According to HSE06 at r²SCAN's lattice, a silicon-for-aluminum substitution paired with interstitial nitrogen in 2H-aluminum nitride (charge 0, Cs symmetry) has a d(N–N) at the defect of 1.458 Å and a minimum Si-N bond distance at the defect site of 1.651 Å.